Computed values

We ran r2SCAN on a Zn atom (bonded to 4 O; 3.55 Å from the defect) at an O vacancy (charge 0; the missing O was bonded to 1 Ga and 3 Zn; nearest metals Zn at 1.3 Å, Zn at 1.6 Å, Zn at 1.8 Å, Ga at 2.3 Å and Zn at 3.3 Å) in amorphous Ga-Zn oxide (Ga:Zn = 1:5) (remark: such values missed their lab check; a learned potential made the glass) and found that its ⁶⁷Zn NQCC (C_Q) is 18.8 MHz and its electric-field-gradient (EFG) asymmetry η is 0.24.

When interstitial As in C (Fd-3m) (charge +1, 2 unpaired electrons, no free-carrier scattering) is calculated with PBEsol (partly with r²SCAN force constants) + T-matrix and Boltzmann transport (remark: the same calculation in r2SCAN missed its lab check on dopants that give free carriers; leaves out scattering by the defect's spin or reorientation; from a small supercell, whose images affect the defect strongly), the critical defect concentration for a 10% drop in κL at room temperature is 7.9e+17 per cm³ and the critical defect concentration for a 50% drop in κL at room temperature is 1.2e+19 per cm³.

When an In atom (bonded to 5 O; to 6 O without the defect; 3.95 Å from the defect) at an O vacancy holding two H (charge +2; as one H on metal and a hydroxyl; the missing O was bonded to 1 In, 1 Ga and 2 Zn; nearest metals Ga at 1.8 Å, Zn at 2.1 Å, In at 2.3 Å, Zn at 2.5 Å and Zn at 3.3 Å) in amorphous InGaZnO4 (cooled at 270 K/ps) is calculated with r2SCAN (remark: such values missed their lab check, which had only other elements; a learned potential made the glass), the quadrupole coupling constant C_Q of ¹¹⁵In is -314 MHz and the electric-field-gradient (EFG) asymmetry η is 0.49.

We ran B2GP-PLYP-D3(BJ)//ωB97X-D3(BJ) on gas-phase negative ion formation via e⁻ + RuFCl3 → RuCl3⁻ + F (remark: not checked against measurements; a ground state's spin is unsure) and found that its thermochemical reaction threshold ΔE(0 K) is -0.37 eV.

We ran HSE06 on r²SCAN+rVV10 geometries on polar orthorhombic (Pca21) ZrO2 with Ti on 9.38% of the cation sites (stress-free, one quasi-random Zr29Ti3O64 cell, lowest unconstrained path found for polarization reversal in 32 formula units) (remark: not checked against measurements) and found that its ferroelectric switching barrier is 15.4 meV per formula unit.

When the reaction [C2H3O2]* + Ru(cymene)(chd) → [C2H3O2]Ru(cymene)* + chd (Ru(cymene)(chd) = (1,3-cyclohexadiene)(p-cymene)ruthenium) at a full inhibitor layer of acetic acid (bound by AcOH + NH2* → C2H3O2* + NH3; 4.3 per nm²) on a-Si3N4 with 4.3 NH2/nm² and 4.3 NH/nm² (surface cell area 1.16 nm²) is calculated with HSE06-D3(BJ)//r²SCAN+rVV10 (remark: not checked against measurements; from a constrained structure, not a true saddle; its edge-sharing tetrahedra may be unusually reactive; one patch of a glass that a learned potential made; the slab has a lower form; the true top may be higher), the transition-state level, with the zero of energy at the separated reactants is 2.67 eV and the activation barrier from the adsorbed state is 3.65 eV.

When the P-containing Σ = 17 (530)[001] symmetrical tilt boundary in BCC Mo (interstitial solute, areal density 1.15 nm⁻²) is calculated with PBEsol + Landauer transport (remark: the same calculation in r2SCAN missed its lab check on pure metals' clean boundaries; may not be converged), the RA_doped − RA_clean is -0.011 fΩ m², the RA is 0.800 fΩ m², the average electron reflection coefficient is 49.7 % and the area-normalized Landauer conductance is 0.6216 ×10¹⁵ S/m².

When a rearranged form of amorphous SiO2 with free OH, after adsorbing 5.5 HF per nm² (1.45 nm² cell) is calculated with r²SCAN+rVV10 (remark: a rebuilt layer, which a real surface needn't reach; from a provisional projection; one patch of a glass that a learned potential made), the ⟨ICOHP⟩ of intact O–Si back bonds, before modification, surface O sites taking up 1 added H is -8.36 eV and the back-bond strength as mean ICOHP after modification, intact O–Si bonds of surface O bonded to 1 added H is -9.25 eV.

When the reaction B-N + NH3 → B-NH2 + H-N of one molecule with one B-N bond in non-crystalline sp² BN (for one representative 1.46 Å B–N bond, attacked B coordinated by 3 N, leaving N by 3 B, at 106° and 128° to the breaking bond) is calculated with r²SCAN+rVV10 (remark: the glass is a bond-switching model; other bonds change too; the molecule is no longer intact at the start), the ZPVE contribution to the reactant-complex energy (w.r.t. the infinitely separated molecule and glass) is 0.20 eV.

We ran ωB97M-V/C-PCM//B3LYP-D4 on Ga-O bond cleavage by HF in aqueous solution in Ga(OH)2(H2O)-OZn(OH)(H2O)2 (a cluster model for In, Ga, Zn or Sn oxides such as IGZO or ITO) (3 extra explicit H2O, [etchant] = 1 M, incoming ligand coordinates to the metal first) (remark: this method missed its lab check; the change with temperature is unreliable; the metal has fewer neighbors than in many solids, so may react far more easily than its film; the metal may hold too few waters; ωB97M-V's barriers on metals are below measured ones; forms with a further bridge, which can be much lower, were left out) and found that its common logarithm of the transition-state theory (TST) rate per bond per second in 1 molar etchant at 80 °C is 9.1.

We ran r2SCAN on a Ga atom (with a share of the trapped electrons; neighbours O at 1.90, 1.94 and 1.99 Å; nearest metal Ga at 2.46 Å; 1.87 Å from the defect) at an O vacancy (charge 0; the missing O was bonded to 3 Ga; nearest metals Ga at 1.7 Å, Ga at 1.9 Å, Ga at 3.1 Å, Ga at 3.2 Å and Ga at 3.7 Å) in amorphous Ga2O3 (remark: not checked against measurements; a learned potential made the glass; includes a lasting rearrangement of the glass; with the core hole its sign may differ) and found that its initial-state Ga 1s core-level binding energy shift relative to the Ga average in the defect-free film is 0.01 eV and its initial-state chemical shift of the Ga 1s XPS binding energy from the same atom's defect-free value is -0.34 eV.

We ran r2SCAN on off-center C on V's site in vanadium disilicide (P6222, no. 180) (remark: not checked against measurements) and found that its relative formation energy of C (most stable site = 0) under extreme V-rich conditions, at which a native defect forms at no energy cost is 3.81 eV, its relative formation energy of C (most stable site = 0) under extreme Si-rich conditions, at which a native defect forms at no energy cost is 0.02 eV and its formation energy relative to the most stable C site, at the midpoint of the chemical potential range is 1.78 eV.

When single Mg atom on suspended graphene with a hexavacancy (one C6 ring missing) whose 6 rim atoms are each saturated with one H is calculated with HSE06+rVV10 on r²SCAN+rVV10 geometries (remark: the same calculation in r2SCAN+rVV10 missed its lab check), the E_sheet + E_free atom − E_sheet+atom at the most stable site is 0.23 eV, the energy at the penetration transition state, referenced to the free atom is 2.17 eV, the energy of the lowest-energy site referenced to the adatom on the pristine sheet is -0.06 eV and the transition-state energy of through-layer migration, adatom on the pristine layer as reference is 2.34 eV.

We ran r²SCAN on r²SCAN+rVV10 geometries on a surface Ru atom (bonded to 9 Ru, and to Cl of the adsorbate; 1.2 Å below the adsorbate-free surface's top heavy atom; one of 3 alike) beside reacted SiMe2Cl2 (split into C2H6ClSi (on O and Ru) and Cl (on Ru)) on O(2×2)/Ru(0001) surface with hcp-site O at 1/4 ML coverage (at a coverage of 0.99/nm²) (remark: other products may be lower) and found that its Bader charge on Ru in the ground state is 0.10 e, its Ru Bader charge (core-hole state, incl. hole charge) is -0.19 e and its difference between the highest and lowest initial-state Ru 3d5/2 shifts of like atoms is 0.09 eV.

When a Zn atom (bonded to 4 O; 3.41 Å from the defect) at interstitial H (charge -1; as H on metal; nearest metals In at 1.7 Å, Zn at 2.8 Å, In at 3.1 Å, Ga at 3.2 Å and Ga at 3.2 Å) in amorphous InGaZnO_x (In/Ga/Zn molar ratio 3/2/1) is calculated with LAK on r²SCAN geometries (remark: such values missed their lab check; a learned potential made the glass; usually not the lowest form at this charge), the ⁶⁷Zn NQCC (C_Q) is 22.9 MHz.

When monoclinic (P21/c) ZrO2 with La on 6.25% of the cation sites and W on 3.12% of the cation sites (stress-free, one quasi-random Zr29La2WO64 cell) is calculated with HSE06, the mean static relative permittivity at constant strain is 21.6, the lowest principal static dielectric constant at constant strain is 17.8, the intermediate principal value of the clamped static dielectric tensor is 22.3 and the highest principal static k value at fixed strain is 24.6.

When the (F_O–N_i) defect complex in monoclinic hafnium oxide (P21/c, no. 14) (ground-state configuration in each charge state) is calculated with r2SCAN (remark: the pair may not be bound; not checked against measurements), the charge-state +3 relaxation volume, Fermi level pinned to the valence band edge is 5.7 Å^3 and the defect relaxation volume in charge state +3 at EF = E_CBM is 8.3 Å^3.

When an N vacancy near the pseudomorphic Al0.5Ga0.5N/GaN(0001) interface (6.2 Å deep in GaN from interface 2, the N-polar (000-1) face of GaN in contact with Al0.5Ga0.5N, 4-fold Ga coordinated) is calculated with TASK (remark: one site in one model; a metastable level in HSE06; the same calculation in HSE06 missed its lab check), the energy of the +3/+2 transition level relative to the valence-band edge of GaN is 0.03 eV.

When an O vacancy with added 2 H near the interface of orthorhombic Hf0.5Zr0.5O2(100) on amorphous SiO2 (within orthorhombic-phase Hf0.5Zr0.5O2 at a distance of 0.7 Å from interface 1) is calculated with TASK (remark: one site in one model; shallow levels aren't counted; the passivant doesn't stay bonded at the defect; its depth differs with its charge), the preferred charge state with EF at the top of the valence band of orthorhombic Hf0.5Zr0.5O2 is 4 e and the equilibrium defect charge state for EF at the orthorhombic Hf0.5Zr0.5O2 CBM is 0.00 e.

When gaseous TiCl(OMe)3 is calculated with PBE0-D3(BJ), the distance from the central Ti to the ligand Cl atom is 2.241 Å, the distance from the central Ti to the ligand O atom is 1.768 Å, the IAO charge on the central Ti is 1.43 e and the net atomic charge of the central titanium atom by Bader partitioning is 2.27 e.

When a rutile cell of 8 TiO2 formula units with 1 Ti replaced with Mg and 1 O atom removed (most energetically favorable configuration examined, (001) film with +2% biaxial misfit strain, symmetry P1) is calculated with PBEsol (remark: not checked against measurements), the lowest optical phonon frequency at q = 0 (23-atom cell, no non-analytic correction) is 48 cm^-1 and the ω_max(Γ) (optical modes, 23-atom cell, no LO-TO splitting) is 846 cm^-1.

When the TiCl4/NiAl(110) adsorption system with a bare substrate (non-dissociative adsorption, θ = 1.08 nm⁻²) is calculated with r²SCAN+rVV10, the energy cost of deforming the surface to its adsorbed geometry is 0.23 eV, the ΔE_def of the adsorbate is 3.09 eV, the interaction energy between the deformed adsorbate and the deformed surface is -5.08 eV, the ΔEc,nl on adsorption (nonlocal dispersion term) is -0.59 eV, the change in zero-point vibrational energy on adsorption is 0.01 eV and the highest harmonic wavenumber of the adsorbate is 355 cm^-1.

We ran HSE06 on wurtzite GaN co-doped with Ca (8.33% of cation sites) and Ta (4.17% of cation sites) (cell and ions relaxed to zero stress, single Ga42Ca4Ta2N48 SQS cell) (remark: not checked against measurements) and found that its thickness-mode electromechanical coupling coefficient kt² is 2.9 %.

When Te_C in 4H-silicon carbide (P63mc, no. 186) (4H, C(k) site, q = +2, free-carrier scattering neglected, directionally averaged) is calculated with r²SCAN + T-matrix and Boltzmann transport (remark: this method missed its lab check on dopants that give free carriers; the defect's scattering is probably a little low; rough, as it's largely extrapolated to long waves), the lattice part of the thermal conductivity at room temperature with 1 × 10²¹ defects per cm³ is 44.7 W/m·K.

When gaseous WFCl2⁺ (triplet, cation of: dichlorofluorotungsten) is calculated with B2GP-PLYP-D3(BJ)//ωB97X-D3(BJ) (remark: the singlet is spin-contaminated, so the true gap may differ much; a ground state's spin is unsure), the E(singlet) − E(triplet) is 0.08 eV.

When the InF2···SiH3F product complex formed by gas-phase abstraction from InF3 by SiH3 (doublet spin state) is calculated with ωB97X-D3(BJ), the entropy with respect to the infinitely separated reactants (298 K, 1 bar) is -128.3 J/(mol K), the Hirshfeld charge of the first reactant fragment is -0.24 e and the spin density summed over the first reactant's atoms is 0.99.

We ran PBEsol + Boltzmann transport on hcp Ru(11-20) capped with a thin melt-quenched TiN layer (layer coverage 45 nm⁻², mean over 2 configurations, surface supercell area 80 Å²) (remark: the same calculation in r2SCAN missed its lab check; a learned potential made the layer; so thin a layer can crystallize, which makes the result depend on the cell) and found that its diffusivity of surface scattering, 1 - p (0 if perfectly specular) is 0.688, its surface-scattering contribution to the resistivity–thickness product per surface, thick-film limit, averaged over current directions is 5.32 μΩ cm nm, its dρ/d(1/t) per surface in the thick-film limit, J ∥ [0001] is 3.06 μΩ cm nm and its dρ/d(1/t) per surface in the thick-film limit, J ∥ [1-100] is 7.58 μΩ cm nm.

We ran DD-r²SCAN on the (N_O–N_O) defect complex in A-lanthanum oxide (ground-state configuration in each charge state) (remark: the pair may not be bound; not checked against measurements) and found that its (+2/-2) transition level above the valence band is 3.45 eV, its pressure coefficient of the energy separation from the VBM up to the (+2/-2) level is -14 meV/GPa and its pressure coefficient of the (+2/-2) transition level relative to the conduction band, as depth below the CBM is 17 meV/GPa.

When the reaction Ti* + 4 F* + 4 Hacac(g) → Ti vacancy + Ti(acac)4(g) + 4 HF(g) at a top Ti atom (originally bonded to 4 O and 2 F) on fluorinated anatase TiO2(101), with 10.3 F per nm² (1.16 nm² cell) is calculated with r²SCAN+rVV10 (remark: this method missed its lab check on which materials etch), the overall reaction energy, normalised to the number of atoms removed is 5.06 eV.

We ran DD-r²SCAN on Ga_Hf in ordered Hf0.5Zr0.5O2 (Pc, no. 7) (spin state with total moment 1 μB for defect charge 0 and 0 μB for defect charge -1) (remark: the same atoms are lower as another defect; such values missed their lab check) and found that its effective phonon frequency ħΩ for charge state 0 in the 0/-1 configuration coordinate diagram is 29 meV, its Franck–Condon shift dFC in charge state -1, from the geometry of charge state 0 is 1.46 eV, its Huang–Rhys factor S for relaxation in charge state -1 from the geometry of charge state 0 is 40, its effective phonon frequency ħΩ for charge state -1 in the 0/-1 configuration coordinate diagram is 32 meV and its photoluminescence linewidth at 0 K for recombination of a conduction-band electron with the defect in charge state 0 is 0.56 eV.

When an O atom (bonded to C, and to W of the surface; accepting an H bond from O) of intact adsorbed acetylacetone (enol) on bare W(110) surface (at a coverage of 0.88/nm²) is calculated with r²SCAN on r²SCAN+rVV10 geometries, the Bader charge on O in the ground state is -1.16 e, the O Bader charge (core-hole state, incl. hole charge) is -0.74 e and the Bader electrons gained by the adsorbate upon core-hole creation (overestimates the charge transfer) is 0.69.

When an O atom (bonded to 2 Ga and 1 Zn; 3.46 Å from the defect) at interstitial H (charge -1; as H on metal; nearest metals Zn at 1.7 Å, Zn at 1.9 Å, Zn at 2.3 Å, Zn at 2.8 Å and Zn at 3.0 Å) in non-crystalline Ga-Zn oxide of metal composition Ga:Zn = 1:1 is calculated with HSE06 on r²SCAN geometries (remark: such values missed their lab check; a learned potential made the glass; usually not the lowest form at this charge; includes a lasting rearrangement of the glass), the ¹⁷O NMR quadrupolar coupling parameter C_Q is -5.27 MHz.